First-principles data

crystal; system; functional; shortest Y–O bond length (central atom to ligand) [Å]; longest centre–ligand distance r_max(Y–O) [Å]; smallest ∠(O–Y–O) [deg]; ∠(O–Y–O)_max [deg]
gaseous Y(OH)(OiPr)2⁺; doublet, cation of: hydroxodiisopropoxoyttrium; ωB97X-D3(BJ); 1.964; 2.320; 103; 119